r²SCAN gives tetragonal lead zirconate titanate 50/50 [P4mm] a theoretical E_gap of 2.09 eV. GGA-PBEsol predicts that the (010) monoclinic PtNiCu2 surface [Cm] (film thickness 6.6 Å) has a work function φ of 4.76 eV. LDA gives a neutral gallium vacancy (site 1 of 3) in trigonal ordered In0.5Ga0.5N [P3m1] (pure-element reservoirs, 36-atom supercell) (remark: doubtful: it includes the strain energy of another functional's geometry) a defect formation energy of 7.54 eV. GGA-PBEsol predicts that ecandrewsite (zinc metatitanate) has an ε∞ (isotropic average) of 5.900, a long-wavelength refractive index n∞ averaged over polarisation directions of 2.429 and a double refraction (ne − no) of -0.240. r²SCAN gives orthorhombic ZrTi2O [Cmmm] a near-Fermi-level density of states (DOS, window half-width ≈ 0.4 eV) of 0.657 states/eV per atom. HSE gives gallium at the indium position (site 2 of 5) in monoclinic ordered InP0.2As0.8 [Cm] (1 of 15 replaced) a theoretical largest spacing between adjacent energy levels near the Fermi level of 0.617 eV and a theoretical E_gap (HOMO-LUMO) of 0.617 eV. GGA-PBE gives the (010) surface of α-HGaO2 [Pnma] (6.0 Å film) (remark: doubtful: it includes the strain energy of another functional's geometry) an E_surf of 1.15 J/m². GGA-PBEsol predicts that NbSiC2 [P3m1] has a near-Fermi-level density of states (DOS, window half-width ≈ 0.4 eV) of 0.419 states/eV per atom. SevenNet-l3i5 (machine-learned potential) gives neutral antisite zinc on the magnesium sublattice in orthorhombic MgZn2O3 [Imm2] (30-atom supercell under +1% (100) biaxial strain ({110} of the parent cubic lattice), pure-element chemical potentials) a defect formation energy of 2.34 eV. PBE+D3(BJ) predicts that arsenic at the sulfur position in a sheet of stannic sulfide (1 of 24 replaced) has a M_tot per cell of 1 μB and a largest atomic spin magnetic moment of 0.204 μB. r²SCAN predicts that antimony at the silicon position (next to 4 Si, 1 Ta and 3 Ti) in orthorhombic Ti3TaSi8 [Amm2] (Sb doping level: 12.5%) has a near-Fermi-level density of states (DOS, window half-width ≈ 0.4 eV) of 0.449 states/eV per atom. GGA-PBE gives the (11-20) trigonal GaVGe2 surface [P3m1] (film thickness 6.2 Å) (remark: doubtful: it includes the strain energy of another functional's geometry) an E_surf of 0.65 J/m².